Calculated properties

- ZrTiVN₃ (#164), P-3m1 order with 33% unlike pairs: DFT (r2SCAN) E_form -1.66 eV atom⁻¹